Task: estimate the result of a mean-field microkinetic model on r2SCAN+rVV10//rev-vdW-DF2 (worse than guessing on published processes) for thermal ALD of Ir on Ir(100) from Ir(CH2CHCHCH2)Cp, then N2H4 (doses: 10 Pa for 2 s then 100 Pa for 10 s, with 5 s purges) (remark: this model missed its lab check; the model has no sink for the precursor's carbon, so any that stays limits growth; no sign that the precursor is stable).
Answer: T_max of the ALD window (temperature scan from 50 to 400 °C) 400 °C

Task: estimate the PBEsol result for polar orthorhombic (Pca21) HfO2 with Sr on 6.25% of the cation sites and compensating vacancies on 3.12% of the O sites ((001) film at 0% biaxial strain, one quasi-random Hf30Sr2O62 cell, uniform polarization reversal with the polar and spacer layers swapping roles) (remark: the same calculation in r2SCAN+rVV10 missed its lab check; real films switch at far lower fields).
Answer: intrinsic coercive field from the maximum slope of the switching path, forward 8.1 MV/cm and intrinsic switching field from the maximum slope of the energy path, backward 5.3 MV/cm

Q: What does harmonic transition-state theory on rev-vdW-DF2 give for SiI3CH3* dissociation into CH3* + SiI3* on ScSi(010) with a mixed Sc/Si termination (c < a < b) (remark: this method missed its lab check on barriers; it probably has a faster way to split; only an estimate, as no saddle converged; a reactant or product has no intact minimum)?
A: The log10 of the reverse rate constant in s⁻¹ at 300 °C, per site at unit coverages is -5.4.

Task: estimate the LDA result for As-doped wurtzite Al0.67Sc0.33N (2.08% anion substitution) (cell relaxed to zero stress, single Al32Sc16N47As SQS, lowest-energy polarization inversion path found with no imposed uniformity, 48 f.u.) (remark: not checked against measurements).
Answer: ΔEsw (switching barrier) 57.0 meV per formula unit

Task: estimate the r2SCAN result for an O atom (bonded to 2 In and 1 Zn; 3.36 Å from the defect) at an O vacancy (charge 0; the missing O was bonded to 2 In and 2 Zn; nearest metals In at 1.6 Å, Zn at 1.8 Å, In at 2.3 Å, Zn at 2.5 Å and Zn at 3.4 Å) in amorphous In-Ga-Zn-O (In:Ga:Zn = 2:1:3) (remark: not checked against measurements; a learned potential made the glass; with the core hole its sign may differ).
Answer: initial-state O 1s binding energy relative to the average for oxygen in the defect-free film -0.45 eV and initial-state oxygen 1s core-electron binding energy minus that of the same atom without the defect 0.09 eV

Task: estimate the r2SCAN result for an O atom (bonded to 1 In, 1 Ga and 2 Zn; to 1 In and 3 Zn without the defect; 2.39 Å from the defect) at an O vacancy (charge 0; the missing O was bonded to 2 In and 1 Ga; nearest metals Ga at 1.5 Å, In at 1.7 Å, In at 2.2 Å, Ga at 3.3 Å and Ga at 3.5 Å) in amorphous In-Ga-Zn-O (In:Ga:Zn = 1:1:2) (remark: not checked against measurements; a learned potential made the glass; with the core hole its sign may differ).
Answer: initial-state O 1s binding energy relative to the average for oxygen in the defect-free film 0.15 eV and initial-state oxygen 1s core-electron binding energy minus that of the same atom without the defect -0.05 eV

Task: estimate the r2SCAN ΔSCF result for a Ga atom (with a share of the trapped electrons; neighbours O at 1.86, 1.93 and 2.08 Å; nearest metal Ga at 2.42 Å; 3.12 Å from the defect) at an O vacancy holding one H (charge -1; as H on metal; the missing O was bonded to 2 Ga; nearest metals Ga at 1.9 Å, Ga at 2.3 Å, Zn at 2.6 Å, Ga at 2.9 Å and Zn at 3.0 Å) in amorphous In-Ga-Zn-O (In:Ga:Zn = 1:4:1) (remark: not checked against measurements; a learned potential made the glass; metals trap two of the electrons, and in HSE06 such forms are almost never as stable as charge +1; without the cell's charged background, about 0.2 eV higher per unit of positive charge).
Answer: Ga 2p core-level binding energy shift relative to the Ga average in the defect-free film -0.16 eV

Task: estimate the r2SCAN result for a Ga atom (bonded to 5 O; to 6 O without the defect; 2.44 Å from the defect) at an O vacancy with one H 4.0 Å away (charge +1; as H on metal; the missing O was bonded to 3 Ga; the metals nearest to the vacant site are Ga at 1.7 Å, Ga at 2.1 Å, Ga at 2.4 Å, Ga at 3.0 Å and Ga at 3.4 Å) in gallium zinc oxide (amorphous, 5 Ga per 1 Zn) (remark: such values missed their lab check; a learned potential made the glass; includes a lasting rearrangement of the glass).
Answer: gallium-71 quadrupolar coupling C_Q 12.7 MHz and EFG asymmetry parameter η 0.74

Task: estimate the r2SCAN result for an O atom (bonded to 4 Zn; 2.70 Å from the defect) at an O vacancy holding one H (charge +1; as H on metal; the missing O was bonded to 1 Ga and 3 Zn; nearest metals Zn at 1.7 Å, Zn at 2.3 Å, Zn at 2.5 Å, Zn at 2.6 Å and Ga at 3.3 Å) in amorphous Ga-Zn oxide (Ga:Zn = 1:2) (remark: such values missed their lab check; a learned potential made the glass; includes a lasting rearrangement of the glass).
Answer: ¹⁷O C_Q 3.71 MHz and EFG asymmetry parameter η 0.12

Task: estimate the r2SCAN result for an O atom (bonded to 1 In and 2 Ga; 3.12 Å from the defect) at interstitial H (charge -1; as H on metal; nearest metals Ga at 1.6 Å, In at 2.1 Å, Ga at 2.8 Å, Ga at 2.8 Å and Ga at 2.8 Å) in indium gallium oxide (amorphous, 1 In per 2 Ga) (remark: such values missed their lab check; a learned potential made the glass; usually not the lowest form at this charge; the sign means little, as η is near 1).
Answer: ¹⁷O C_Q -3.85 MHz and EFG asymmetry parameter η 0.90

Q: What does PBEsol ΔSCF on r2SCAN+rVV10 geometries give for a surface O atom (bonded to H and Hf, and to Si of the adsorbate; accepting an H bond from O; level with the adsorbate-free surface's top heavy atom) beside intact adsorbed SiH3(NEt2) on hydroxylated monoclinic HfO2(-111), with 2.3 terminal OH and 2.3 bridging OH per nm² (coverage 0.76 per nm²) (remark: its lab check passed, but had no case like this)?
A: The EB(O 1s) (adsorbate-free surface E_vac = 0, calibrated to one experimental line) is 537.66 eV and the ΔEB(O 1s) relative to the substrate line is 2.32 eV.

Q: What does TASK give for V_N with H added near the fully strained Al0.25Ga0.75N/GaN(0001) interface (1.0 Å into the Al0.25Ga0.75N from interface 1, the Ga face, (0001), of GaN against Al0.25Ga0.75N) (remark: one site in one model; one charge is only metastable; the passivant doesn't stay bonded at the defect; its depth differs with its charge; the same calculation in HSE06 missed its lab check)?
A: The Et − Ev (+4/+2), GaN is -0.81 eV and the Et − Ev (+3/+2), GaN is -1.83 eV.

Task: estimate the PBEsol result for diffusion of the pair of substitutional Mn and a vacancy on Ru sites along the Σ5 (310)[001] symmetric tilt grain boundary in CsCl-type RuAl (remark: not checked against measurements).
Answer: segregation energy relative to the same defect in bulk RuAl (negative = favourable) -1.03 eV

Task: estimate the HSE06 on r2SCAN geometries result for Zn substituting for Ga at the Ga core of a 90° Shockley partial in cubic GaSb (No. 216) (Burgers vector 1/6⟨112⟩, line along ⟨110⟩, glide plane (111), core structure: glide set, with the double-period reconstruction, one defect per 17.3 Å of line) (remark: not checked against measurements; includes the potential of a charged line, which depends on the cell; an electronic state is unsure).
Answer: core-site defect level (+1/-1) above bulk Ev 0.34 eV

Task: estimate the PBEsol result for randomly distributed Si vacancies in tetragonal LaSi2 (No. 141) (9% of Si sites, equivalent to 6.2 per 100 total lattice sites) (remark: from only one cell).
Answer: minimum La–La nearest-neighbor distance 4.02 Å, d_min(La–Si) 3.05 Å and minimum Si–Si nearest-neighbor distance 2.32 Å

Q: What does r2SCAN-D4/SMD//B3LYP-D4 give for the aqueous reaction SiF3-N(SiH3)2 + F⁻ (Si–N cleavage, SiN_x cluster model) (cluster-continuum, 1 added explicit waters, etchant at 1 M, addition–elimination via an adduct) (remark: this method missed its lab check; the change with temperature is unreliable; with so few waters the barrier may be far off; ωB97M-V's Si-N barriers are far below those from measured etch rates)?
A: The per-bond log10 TST rate (rate in s⁻¹) for 1 M etchant at T = 80 °C is 3.4.